Calculated properties

According to r2SCAN + dilute-defect thermodynamics, Rh2Si (#62) (off-stoichiometric, +0.2 at.% Si) (remark: this method missed its lab check on diffusion in compounds) has a total effective barrier to diffusion via V_Rh in the a direction at 300 °C, formation and migration included of 2.05 eV, a total effective barrier to diffusion via V_Si in the a direction at 300 °C, formation and migration included of 5.88 eV, a Q_eff ∥ a (300 °C, Si antisite-vacancy pair, formation + migration) of 1.57 eV, an Ea,eff(Rh_i, ∥a, 300 °C), formation plus migration of 5.61 eV and an Ea,eff(Si_i, ∥a, 300 °C), formation plus migration of 2.88 eV.